Formula, Space group, System, Theory, Remark, Surface formation energy [J/m2], experiment
Ti5Ge, Cmmm, "(010) surface, 12.7 Å film", PET-OMAD-S (machine-learned potential), -, 1.9, -
MgZn2F6(10-10) slab, P-31m, 4.4 Å film, r2SCAN+D4, -, 1.0, -
Pt2GaSi, P21/m, "(001) surface, 12.5 Å film", LDA, doubtful: it includes the strain energy of another functional's geometry, 1.6, -
KZnP, P63/mmc, "(11-20) surface, 10.1 Å film", PBEsol, -, 0.6, -
Au4Cu4In(1 0 0) slab, I4/m, 16.1 Å film, r2SCAN, -, 0.9, -
HfRuSi(1 0 0) slab, Pnma, 15.9 Å film, OFR2, doubtful: it includes the strain energy of another functional's geometry, 2.8, -
Pt3Al2(0001) slab, P63/mmc, 13.0 Å film, HSE06, doubtful: it includes the strain energy of another functional's geometry, 1.2, -
SrFeB, P4/nmm, "(100) surface, 3.7 Å film", HSEsol, doubtful: it includes the strain energy of another functional's geometry, 1.3, -
TaAlSi(0001) slab, P3212, 13.5 Å film, rev-vdW-DF2, doubtful: it includes the strain energy of another functional's geometry, 2.2, -
Sc3Pt2In(1 1 0) slab, P4/mmm, 9.3 Å film, PET-OMat-S (machine-learned potential), -, 1.0, -
Mg2LaAs2, P-3m1, "(10-11) surface, 10.0 Å film", r2SCAN, -, 1.1, -
TiCo6Al5(0 1 0) slab, Cmmm, 18.1 Å film, r2SCAN, -, 2.2, -
NiBiTe(1 0 0) slab, Pmn21, 11.9 Å film, HSEsol, doubtful: it includes the strain energy of another functional's geometry, 0.7, -
NiAgCu2, R3m, "(11-20) surface, 6.6 Å film", PBEsol, -, 1.6, -
CaY2Ru(1 1 0) slab, P4/mmm, 7.2 Å film, r2SCAN, -, 1.0, -
PdAg2, I4/mmm, "(001) surface, 5.9 Å film", EAM (force field), -, 0.9, -
Ag2HgGeS3Se(0 1 0) slab, Cm, 7.9 Å film, rMS-RPBEl, doubtful: it includes the strain energy of another functional's geometry, 0.1, -
NiAg2Zn5(1 0 0) slab, I4/mmm, 6.0 Å film, MACE-MPA-0 (machine-learned potential), -, 0.9, -
PbO2(1 0 0) slab, Pnnm, 12.5 Å film, PBEsol, -, 0.8, -
Sc3Cu(0 0 1) slab, Pnma, 9.0 Å film, r2SCAN, -, 1.7, -
Au2Cu3(1 1 0) slab, I4/mmm, 8.6 Å film, r2SCAN, -, 1.1, Cu0.6Au0.4 (alloy): mean surface energy = 0.93 J/m² (1123 K)
CrPd2Au6, C2/m, "(100) surface, 11.5 Å film", PBEsol, not the ground state, 1.3, -
ordered In0.6Ga0.4P0.2Sb0.8(1 0 0) slab, Imm2, 8.8 Å film, PET-MAD-S 1.6 (machine-learned potential), -, 0.5, -
TiTaMo3(1 0 0) slab, Fmm2, 9.5 Å film, HSE06, doubtful: it includes the strain energy of another functional's geometry, 3.2, -